Relaxed structures from a DFT study of Ge on Si's site next to interstitial C in Si (Fd-3m)

They can include metastable forms and reference structures, such as a clean host or a free molecule. Learned potentials proposed many of the starting structures, and made any amorphous part.

A periodic cell (CGeSi215), relaxed in HSE06:
217
Lattice="16.3327 0 0 0 0 16.3327 0 -16.3327 0" pbc="T T T"
Si 0.673 -15.66 0.697
Si 6.139 -15.654 0.696
Si 11.548 -15.659 0.684
Si 3.411 -12.922 0.697
Si 8.872 -12.923 0.685
Si 14.278 -12.929 0.693
Si 0.679 -10.195 0.693
Si 6.142 -10.19 0.691
Si 11.568 -10.206 0.674
Si 3.409 -7.465 0.684
Si 8.849 -7.484 0.681
Si 14.289 -7.485 0.674
Si 0.673 -4.789 0.686
Si 6.127 -4.765 0.675
Si 11.567 -4.766 0.681
Si 3.404 -2.056 0.696
Si 14.273 -2.058 0.691
Si 8.848 -2.044 0.675
Si 4.773 -14.291 2.046
Si 10.209 -14.291 2.042
Si 15.643 -14.291 2.045
Si 2.042 -11.56 2.045
Si 7.506 -11.559 2.037
Si 12.918 -11.564 2.045
Si 4.773 -8.826 2.037
Si 10.21 -8.846 2.041
Si 15.647 -8.835 2.045
Si 2.041 -6.126 2.042
Si 7.487 -6.123 2.041
Si 12.929 -6.127 2.041
Si 4.769 -3.415 2.047
Si 10.206 -3.404 2.041
Si 15.642 -3.423 2.037
Si 2.041 -0.69 2.046
Si 7.498 -0.686 2.047
Si 12.909 -0.69 2.037
Si 3.404 -15.653 3.397
Si 8.863 -15.654 3.398
Si 14.27 -15.659 3.384
Si 0.678 -12.928 3.397
Si 6.144 -12.922 3.386
Si 11.552 -12.927 3.397
Si 3.41 -10.187 3.384
Si 8.855 -10.203 3.412
Si 14.283 -10.2 3.396
Si 0.678 -7.469 3.397
Si 6.129 -7.478 3.411
Si 11.57 -7.486 3.403
Si 3.405 -4.78 3.398
Si 8.846 -4.763 3.403
Si 14.286 -4.772 3.412
Si 0.672 -2.061 3.386
Si 6.132 -2.049 3.397
Si 11.561 -2.046 3.411
Si 7.512 -14.284 4.738
Si 12.902 -14.298 4.736
Si 15.645 -11.562 4.744
Si 4.78 -11.549 4.724
Si 2.048 -8.819 4.736
Si 2.035 -3.429 4.738
Si 4.77 -0.687 4.745
Si 15.632 -0.697 4.724
Si 2.041 -14.29 4.75
Si 10.21 -11.567 4.776
Si 7.491 -8.842 4.769
Si 12.929 -8.846 4.768
Si 4.766 -6.124 4.775
Si 10.208 -6.125 4.763
Si 15.65 -6.127 4.776
Si 7.487 -3.404 4.768
Si 12.925 -3.407 4.77
Si 10.207 -0.682 4.775
Si 0.651 -15.673 6.069
Si 6.16 -15.654 6.071
Si 11.571 -15.653 6.132
Si 3.423 -12.9 6.069
Si 8.845 -12.929 6.132
Si 14.25 -12.926 6.068
Si 0.676 -10.167 6.068
Si 6.125 -10.207 6.122
Si 11.576 -10.206 6.136
Si 3.403 -7.488 6.132
Si 8.851 -7.481 6.13
Si 14.289 -7.493 6.136
Si 0.68 -4.762 6.132
Si 6.126 -4.759 6.134
Si 11.565 -4.768 6.13
Si 3.405 -2.077 6.071
Si 8.842 -2.043 6.134
Si 14.29 -2.042 6.122
Si 4.818 -14.268 7.387
Si 15.593 -14.301 7.39
Si 2.052 -11.51 7.391
Si 2.018 -0.735 7.387
Si 10.208 -14.291 7.492
Si 7.477 -11.569 7.493
Si 12.942 -11.578 7.483
Si 4.764 -8.856 7.493
Si 15.661 -8.859 7.483
Si 10.21 -8.846 7.489
Si 2.042 -6.125 7.492
Si 7.486 -6.122 7.49
Si 12.929 -6.127 7.489
Si 4.753 -3.394 7.48
Si 10.206 -3.403 7.49
Si 15.652 -3.394 7.493
Si 7.477 -0.67 7.48
Si 12.94 -0.68 7.493
Si 3.239 -15.488 8.573
Si 0.799 -13.048 8.602
Si 8.84 -15.65 8.85
Si 14.306 -15.637 8.841
Si 6.111 -12.944 8.843
Si 11.577 -12.932 8.849
Si 3.387 -10.222 8.841
Si 8.847 -10.208 8.848
Si 0.682 -7.494 8.849
Si 6.124 -7.487 8.848
Si 3.4 -4.757 8.85
Si 14.291 -4.764 8.848
Si 0.694 -2.028 8.842
Si 6.057 -1.974 8.838
Si 11.57 -2.041 8.848
Si 14.372 -10.289 8.852
Si 11.589 -7.506 8.852
Si 8.83 -4.747 8.852
C 2.022 -14.274 9.121
Si 7.485 -14.281 10.212
Si 12.939 -14.295 10.21
Si 15.798 -11.714 10.165
Si 4.74 -11.593 10.207
Si 10.215 -11.567 10.206
Si 2.045 -8.856 10.21
Si 7.483 -8.851 10.211
Si 12.976 -8.893 10.193
Si 4.763 -6.122 10.206
Si 10.21 -6.126 10.202
Si 15.65 -6.132 10.206
Si 2.031 -3.401 10.212
Si 7.443 -3.36 10.195
Si 12.934 -3.4 10.211
Si 10.205 -0.68 10.206
Si 15.676 -0.657 10.207
Ge 4.599 -0.516 10.17
Si 2.057 -14.307 10.848
Si 11.57 -15.653 11.567
Si 6.111 -15.611 11.584
Si 14.329 -12.951 11.559
Si 8.852 -12.924 11.567
Si 0.701 -10.246 11.559
Si 6.113 -10.22 11.563
Si 11.586 -10.214 11.563
Si 3.403 -7.487 11.567
Si 8.848 -7.486 11.565
Si 14.297 -7.503 11.563
Si 0.675 -4.769 11.567
Si 6.118 -4.75 11.563
Si 11.569 -4.765 11.565
Si 3.362 -2.028 11.584
Si 8.833 -2.035 11.563
Si 14.303 -2.03 11.563
Si 0.579 -15.768 11.816
Si 3.518 -12.828 11.816
Si 10.209 -14.291 12.926
Si 7.49 -11.566 12.93
Si 12.955 -11.58 12.914
Si 15.663 -8.872 12.914
Si 4.766 -8.845 12.929
Si 10.219 -8.847 12.92
Si 2.041 -6.126 12.926
Si 7.487 -6.116 12.92
Si 12.93 -6.136 12.92
Si 4.755 -3.387 12.922
Si 10.199 -3.404 12.92
Si 15.649 -3.407 12.93
Si 7.47 -0.671 12.922
Si 12.928 -0.683 12.929
Si 15.592 -14.279 13.042
Si 2.029 -11.509 13.041
Si 4.835 -14.299 13.058
Si 2.049 -0.752 13.058
Si 8.843 -15.65 14.284
Si 14.245 -15.669 14.348
Si 0.675 -12.925 14.349
Si 11.579 -12.932 14.279
Si 3.419 -10.162 14.348
Si 8.854 -10.202 14.282
Si 14.295 -10.212 14.287
Si 0.682 -7.496 14.279
Si 6.13 -7.48 14.282
Si 11.569 -7.486 14.288
Si 3.4 -4.76 14.284
Si 8.847 -4.764 14.288
Si 14.285 -4.771 14.282
Si 6.122 -2.039 14.289
Si 11.564 -2.047 14.282
Si 3.412 -15.661 14.351
Si 6.178 -12.908 14.359
Si 0.658 -2.095 14.36
Si 10.218 -11.566 15.638
Si 7.494 -8.84 15.644
Si 12.931 -8.848 15.646
Si 4.767 -6.119 15.641
Si 15.65 -6.135 15.638
Si 7.486 -3.403 15.647
Si 12.923 -3.411 15.644
Si 10.202 -0.684 15.641
Si 2.043 -14.292 15.689
Si 7.519 -14.294 15.684
Si 12.902 -14.288 15.68
Si 4.776 -11.553 15.682
Si 15.639 -11.556 15.68
Si 2.039 -8.819 15.679
Si 10.208 -6.125 15.65
Si 2.045 -3.435 15.684
Si 4.778 -0.695 15.684
Si 15.636 -0.693 15.682

A periodic cell (CGeSi215), relaxed in HSE06:
217
Lattice="16.3327 0 0 0 0 16.3327 0 -16.3327 0" pbc="T T T"
Si 11.686 -15.769 0.435
Si 14.125 -1.876 0.406
Si 0.667 -15.666 0.676
Si 6.133 -15.654 0.682
Si 8.927 -13.01 0.685
Si 3.402 -12.93 0.681
Si 14.275 -12.944 0.675
Si 0.68 -10.209 0.681
Si 6.144 -10.227 0.685
Si 11.57 -10.216 0.682
Si 3.385 -7.469 0.686
Si 8.847 -7.486 0.681
Si 14.289 -7.479 0.683
Si 6.125 -4.763 0.681
Si 11.582 -4.75 0.676
Si 0.612 -4.695 0.671
Si 3.395 -2.039 0.683
Si 8.861 -2.026 0.675
C 12.91 -0.661 0.954
Si 10.352 -14.436 1.998
Si 4.771 -14.289 2.039
Si 15.628 -14.315 2.041
Si 2.038 -11.573 2.044
Si 7.531 -11.615 2.027
Si 12.933 -11.578 2.043
Si 10.205 -8.854 2.039
Si 4.765 -8.848 2.036
Si 15.651 -8.844 2.04
Si 1.998 -6.081 2.028
Si 7.489 -6.122 2.044
Si 12.919 -6.123 2.045
Si 4.76 -3.402 2.04
Si 10.232 -3.379 2.041
Ge 15.486 -3.237 2.004
Si 2.04 -0.67 2.046
Si 7.494 -0.684 2.043
Si 12.947 -0.698 2.681
Si 8.885 -15.673 3.392
Si 3.408 -15.646 3.401
Si 11.589 -12.968 3.393
Si 0.669 -12.942 3.396
Si 6.141 -12.936 3.397
Si 3.404 -10.208 3.399
Si 8.853 -10.225 3.397
Si 14.291 -10.209 3.4
Si 0.673 -7.472 3.397
Si 6.124 -7.487 3.399
Si 11.563 -7.491 3.401
Si 3.389 -4.756 3.397
Si 8.859 -4.752 3.396
Si 14.25 -4.75 3.418
Si 0.667 -2 3.418
Si 6.125 -2.042 3.4
Si 14.407 -15.551 3.649
Si 11.468 -2.158 3.649
Si 7.51 -14.302 4.747
Si 10.218 -11.594 4.747
Si 2.045 -14.288 4.764
Si 4.774 -11.569 4.754
Si 15.654 -11.567 4.763
Si 7.485 -8.858 4.754
Si 2.042 -8.838 4.754
Si 12.929 -8.848 4.76
Si 4.754 -6.126 4.754
Si 10.205 -6.129 4.764
Si 15.643 -6.109 4.755
Si 2.026 -3.393 4.755
Si 7.483 -3.405 4.763
Si 4.765 -0.68 4.759
Si 12.917 -14.232 4.874
Si 12.937 -3.475 4.893
Si 10.149 -0.668 4.874
Si 15.724 -0.688 4.893
Si 6.135 -15.654 6.112
Si 3.41 -12.924 6.116
Si 8.85 -12.934 6.121
Si 0.686 -10.202 6.116
Si 6.125 -10.208 6.122
Si 11.57 -10.218 6.113
Si 3.402 -7.486 6.122
Si 8.84 -7.493 6.116
Si 14.289 -7.482 6.117
Si 0.677 -4.761 6.123
Si 6.119 -4.769 6.116
Si 3.398 -2.039 6.117
Si 0.733 -15.629 6.193
Si 11.563 -15.647 6.182
Si 14.307 -12.884 6.181
Si 11.546 -4.817 6.194
Si 8.801 -2.058 6.181
Si 14.3 -2.05 6.185
Si 4.773 -14.288 7.471
Si 10.195 -14.278 7.514
Si 15.664 -14.275 7.515
Si 2.049 -11.562 7.478
Si 7.487 -11.57 7.48
Si 12.927 -11.541 7.513
Si 10.205 -8.857 7.471
Si 4.764 -8.847 7.484
Si 15.655 -8.841 7.474
Si 12.933 -6.158 7.518
Si 2.041 -6.124 7.481
Si 7.478 -6.132 7.478
Si 4.757 -3.406 7.474
Si 10.192 -3.415 7.515
Si 15.667 -3.417 7.518
Si 2.074 -0.683 7.518
Si 7.458 -0.677 7.513
Si 12.931 -0.681 7.522
Si 6.124 -12.928 8.84
Si 3.404 -10.206 8.847
Si 8.844 -10.207 8.84
Si 0.682 -7.487 8.841
Si 6.122 -7.488 8.847
Si 3.404 -4.766 8.841
Si 8.833 -15.651 8.86
Si 3.427 -15.644 8.852
Si 14.299 -15.644 8.864
Si 0.697 -12.911 8.857
Si 11.567 -12.917 8.859
Si 14.297 -10.187 8.851
Si 11.561 -7.511 8.852
Si 8.828 -4.78 8.857
Si 14.292 -4.778 8.862
Si 0.695 -2.043 8.862
Si 6.104 -2.048 8.85
Si 11.561 -2.049 8.864
Si 2.061 -14.281 10.203
Si 7.474 -14.286 10.211
Si 12.93 -14.282 10.212
Si 4.766 -11.568 10.207
Si 10.202 -11.557 10.211
Si 15.661 -11.548 10.203
Si 2.042 -8.845 10.208
Si 7.485 -8.849 10.207
Si 12.93 -8.848 10.208
Si 4.761 -6.126 10.208
Si 10.198 -6.145 10.203
Si 15.657 -6.137 10.213
Si 2.054 -3.408 10.213
Si 7.465 -3.412 10.203
Si 12.929 -3.412 10.212
Si 4.764 -0.68 10.208
Si 10.198 -0.68 10.212
Si 15.661 -0.68 10.212
Si 0.699 -15.644 11.553
Si 6.108 -15.649 11.563
Si 11.566 -15.65 11.563
Si 3.41 -12.925 11.578
Si 8.839 -12.922 11.562
Si 14.298 -12.908 11.551
Si 0.685 -10.2 11.577
Si 6.125 -10.208 11.569
Si 11.566 -10.191 11.563
Si 3.401 -7.485 11.57
Si 8.841 -7.494 11.578
Si 14.293 -7.502 11.564
Si 0.688 -4.771 11.563
Si 6.116 -4.768 11.577
Si 11.56 -4.783 11.553
Si 3.419 -2.043 11.564
Si 8.825 -2.048 11.551
Si 14.292 -2.043 11.563
Si 4.765 -14.289 12.942
Si 10.2 -14.283 12.91
Si 15.668 -14.27 12.89
Si 2.046 -11.564 12.936
Si 7.484 -11.568 12.934
Si 12.936 -11.541 12.902
Si 4.763 -8.847 12.929
Si 10.205 -8.849 12.942
Si 15.654 -8.846 12.942
Si 12.923 -6.15 12.904
Si 2.042 -6.126 12.935
Si 7.48 -6.129 12.936
Si 4.763 -3.404 12.942
Si 10.187 -3.419 12.89
Si 15.658 -3.409 12.911
Si 2.067 -0.673 12.904
Si 7.457 -0.687 12.902
Si 12.929 -0.68 12.917
Si 8.806 -15.648 14.234
Si 14.312 -15.622 14.235
Si 11.564 -12.889 14.234
Si 14.293 -4.799 14.237
Si 11.539 -2.062 14.235
Si 0.715 -2.044 14.238
Si 3.401 -15.651 14.298
Si 0.681 -12.929 14.288
Si 6.131 -12.928 14.302
Si 3.406 -10.203 14.296
Si 8.845 -10.214 14.302
Si 14.291 -10.21 14.299
Si 0.681 -7.481 14.3
Si 6.12 -7.489 14.296
Si 11.568 -7.484 14.298
Si 3.398 -4.764 14.3
Si 8.846 -4.764 14.288
Si 6.126 -2.042 14.299
Si 7.497 -14.3 15.65
Si 12.94 -14.232 15.556
Si 10.216 -11.581 15.65
Si 15.641 -6.115 15.647
Si 12.906 -3.457 15.553
Si 2.032 -3.392 15.647
Si 10.149 -0.69 15.557
Si 15.706 -0.657 15.553
Si 2.032 -14.291 15.659
Si 4.766 -11.568 15.655
Si 15.652 -11.578 15.66
Si 2.041 -8.844 15.656
Si 7.484 -8.849 15.655
Si 12.93 -8.847 15.658
Si 4.761 -6.125 15.656
Si 10.207 -6.116 15.659
Si 7.495 -3.402 15.66
Si 4.763 -0.68 15.658
